r2SCAN+D4 run on trigonal NbSeCl (P-3m1, no. 164) finished: E_f = -1.31 eV/atom